DFT results

Ni6In2N (space group No. 225) | MACE-MPA-0 (machine-learned potential) | compression modulus: 149 GPa
Li2MgCoF6 (space group R3) | r2SCAN meta-GGA | compression modulus: 82 GPa
Pt2Ni3Si2 (space group C2/m) | SevenNet-0 (machine-learned potential) | compression modulus: 197 GPa
MnFe3Zn2Al2 (space group No. 69) | r2SCAN meta-GGA | compression modulus: 126 GPa
Sr2RhAgN (space group No. 123) | DFT (PBEsol) | compression modulus: 71 GPa
ordered MgS0.2Te0.8 (space group No. 44) | PET-MAD-S 1.6 (machine-learned potential) | compression modulus: 38 GPa
PtI2Br (space group No. 15) | PET-OMat-S+D3(BJ) (machine-learned potential) | compression modulus: 23 GPa
Ba5Mg (space group C2/m) | DFT (PBEsol) | compression modulus: 10 GPa
Ga2AlAs3 (space group C2) | PET-OMAD-S+D3(BJ) (machine-learned potential) | compression modulus: 70 GPa
Na3VBr6 (space group No. 5) | PET-OMat-S (machine-learned potential) | compression modulus: 9 GPa
Zn3S2Te (space group No. 186) | Stillinger-Weber (force field) | compression modulus: 106 GPa
Ta5Mo2 (space group No. 139) | DFT (PBEsol) | compression modulus: 226 GPa